Formula & Space group & Case & Functional & Remark & Result \\
\hline
In-Ga-Zn oxide (amorphous, 1:3:2 metal atomic ratio) & - & Ga atom (bonded to 5 O at 1.89 to 2.03 Å), melt-quench model no. 1, without defects & r2SCAN with semicore states & such values missed their lab check; a learned potential made the glass; the sign means little, as η is near 1 & ⁷¹Ga quadrupole coupling constant (C_Q) 15.6 MHz \\
Ti(C$_2$H$_5$)Br$_3$_ads → Ti(C$_2$H$_4$)Br$_3$_ads + H_ads on aluminum-terminated Al$_3$Ti(110) & - & - & rev-vdW-DF2 & - & carbon-hydrogen distance in the activated complex (bond being broken) 1.64 Å; TS imaginary mode frequency with a frozen slab (absolute value) 1281 cm^-1; net charge on the adsorbate at the saddle point (Bader partitioning) -2.34 e; ZPE difference between transition state and initial state -0.20 eV \\
BN & F$\bar{4}$3m & v$_\text{N}$-v$_\text{B}$ associate, charge -1, spin 1/2, about Cs symmetry, nucleus: B with 4 N at 1.52 to 1.59 Å, 1.52 Å from the atom with the most spin, mean of 2 alike & r2SCAN on HSE06 geometries & - & ¹¹B quadrupolar coupling constant C$_Q$ -0.55 MHz; local spin population from Voronoi analysis -0.006 electrons \\
loss of one I atom from adsorbed WI$_2$ to the surface, forming WI* and I*, on Si-terminated WSi$_2$(112) in the tetragonal phase & - & - & r2SCAN+rVV10//rev-vdW-DF2 & the same calculation in rev-vdW-DF2 missed its lab check & E$_{TS}$ − E$_{IS}$, with the adsorbed reactant as initial state 0.38 eV \\
amorphous SiO$_2$ with 4.1 Si-CH$_3$ groups/nm² & - & C atom (in a molecule with no bond to the surface; bonded to H and 2 C; one of 4 alike) of intact adsorbed benzotriazole, 0.69 nm⁻² coverage & r2SCAN ΔSCF on r2SCAN+rVV10 geometries & its lab check passed, but had no case like this; one small patch, and a learned potential made the glass & C 1s binding energy (referenced to the vacuum level of the adsorbate-free surface, calibrated to one measured line) 289.31 eV \\
gas-phase ion-pair formation e⁻ + CoCp(CNMe) → Co(CNMe)⁺ + Cp⁻ + e⁻ & - & CNMe: methyl isocyanide & B2GP-PLYP-D3(BJ)//ωB97X-D3(BJ) & not checked against measurements & minimum energy thermochemically required for the reaction at 0 K 7.77 eV \\
homogeneous gas reaction in which MoCl$_4$ and Si$_2$H$_6$ swap ligands to yield MoHCl$_3$ and SiH$_3$SiH$_2$Cl & - & - & transition-state theory with Eckart tunneling on CCSD(T)//ωB97X-D3(BJ) & not checked against measurements; its basis overbinds saddles with such heavy atoms, so the barrier is probably too low & log10 k at 100 °C (high-pressure limit, k in cm³ molecule⁻¹ s⁻¹) -27.3; log10 k at 200 °C (high-pressure limit, k in cm³ molecule⁻¹ s⁻¹) -24.4; log10 k at 300 °C (high-pressure limit, k in cm³ molecule⁻¹ s⁻¹) -22.6; log10 k at 400 °C (high-pressure limit, k in cm³ molecule⁻¹ s⁻¹) -21.2 \\
indium zinc oxide (amorphous, 1 In per 3 Zn) & - & In atom (with a share of the trapped electrons; neighbours O at 2.11, 2.14 and 2.15 Å; nearest metal Zn at 2.59 Å; 2.41 Å from the defect) at interstitial H (charge -1; as a hydroxyl; nearest metals In at 2.4 Å, Zn at 2.5 Å, Zn at 2.6 Å, Zn at 2.8 Å and Zn at 2.9 Å) & LAK ΔSCF on r2SCAN geometries & not checked against measurements; a learned potential made the glass; it may ionize in a larger cell; metals trap two of the electrons, and in HSE06 such forms are almost never as stable as charge +1; includes a lasting rearrangement of the glass; without the cell's charged background, about 0.2 eV higher per unit of positive charge & In 3d chemical shift in binding energy, referenced to the average of all In sites in the defect-free film -0.60 eV \\
cleavage of the Si–C bond in Si(CH$_3$)$_3$-CH$_3$, a molecular model of low-k organosilicate glass, by the F⁻ ion in water & - & 3 extra explicit H2O, [etchant] = 1 M, direct route, no adduct & ωB97M-V/C-PCM//B3LYP-D4 & this method missed its lab check; the change with temperature is unreliable; B3LYP-D4 and ωB97M-V disagree, so the saddle may be misplaced & log10 of the per-bond transition state theory rate in s⁻¹ at 80 °C in 1 M etchant -17.4 \\
free-standing HfO$_2$ slab (parent phase: monoclinic P21/c, orientation: (100), cation layers: 6) & - & bare slab, in-plane cell relaxed, areas from the unrelaxed cell & one-shot HSE06 on r2SCAN+rVV10 orbitals and geometries & not checked against measurements; the k-mesh can miss a band edge & EA (bulk band edge, mean of both faces) 2.92 eV \\
clean W(110) surface & - & Mo(CO)6 adsorbed on a full inhibitor layer of hexanethiol (bound by HexSH → C6H13S* + ½ H2; 6.1 per nm²), surface cell area 1.48 nm², p = 10 Pa & transition-state theory on r2SCAN+rVV10 & not checked against measurements; with estimated vibrations & log10 of the equilibrium fractional coverage by the intact molecule at 250 °C, ignoring reactions -10.6 \\
dissociation of adsorbed OSiO into adsorbed SiO and O on Mo(321) & - & - & r2SCAN+rVV10//rev-vdW-DF2 & the same calculation in rev-vdW-DF2 missed its lab check & E$_{TS}$ − E$_{IS}$, with the adsorbed reactant as initial state 0.40 eV \\